Computed values

Cu4FeGa3Rh2O11 (P3m1) was studied in r²SCAN+U, where its Young's modulus equals 146 GPa. Zn2CoMnO4 (Pm) was studied in r²SCAN+U, where its Young's modulus equals 97 GPa.